Computed values

DFT (r2SCAN) predicts that Sr12RhPd6 (R-3) has an electrons per atom (filled shells, Rh 4d) of 9.2, a band centre from the Fermi level (filled shells, Rh 4d) of -1.55 eV, an electrons per atom (filled shells, Pd 4d) of 9.8 and a band centre from the Fermi level (filled shells, Pd 4d) of -2.52 eV.
DFT (r2SCAN) predicts that Nb2Fe5AlB2 (No. 127) has an electrons per atom (filled shells, B 2p) of 2.7 and a band centre from the Fermi level (filled shells, B 2p) of -4.27 eV.
r²SCAN+rVV10 predicts that C8H8BrNO2 (P21/c) has an electrons per atom (filled shells, N 2p) of 3.5, a band centre from the valence band top (filled shells, N 2p) of -3.02 eV, an electrons per atom (filled shells, Br 4p) of 5.0 and a band centre from the valence band top (filled shells, Br 4p) of -2.04 eV.
DFT (r2SCAN) predicts that Ho2Co3Ga9 (Cmcm) has an electrons per atom (filled shells, Ho 5d) of 2.4, a band centre from the Fermi level (filled shells, Ho 5d) of -2.83 eV, an electrons per atom (filled shells, Co 3d) of 8.0, a band centre from the Fermi level (filled shells, Co 3d) of -1.46 eV, an electrons per atom (filled shells, Ga 4s) of 1.0 and a band centre from the Fermi level (filled shells, Ga 4s) of -6.67 eV.
DFT (r2SCAN) predicts that V6AuGa (No. 12) has an electrons per atom (filled shells, V 3d) of 4.0, a band centre from the Fermi level (filled shells, V 3d) of -1.47 eV, an electrons per atom (filled shells, Au 5d) of 9.4, a band centre from the Fermi level (filled shells, Au 5d) of -6.12 eV, an electrons per atom (filled shells, Ga 4s) of 1.2 and a band centre from the Fermi level (filled shells, Ga 4s) of -7.65 eV.
DFT (r2SCAN) gives Sr8La (No. 139) an electrons per atom (filled shells, La 5d) of 2.8, a band centre from the Fermi level (filled shells, La 5d) of -0.64 eV and an electrons per atom (filled shells, La 4f) of 0.032.
DFT (r2SCAN) gives Y2PdGe6 (No. 38) an electrons per atom (filled shells, Ge 4p) of 2.7 and a band centre from the Fermi level (filled shells, Ge 4p) of -3.37 eV.
r²SCAN+rVV10 gives C12H11ClN2O3 (No. 4) an electrons per atom (filled shells, N 2p) of 3.5, a band centre from the valence band top (filled shells, N 2p) of -5.39 eV, an electrons per atom (filled shells, Cl 3p) of 5.1 and a band centre from the valence band top (filled shells, Cl 3p) of -3.55 eV.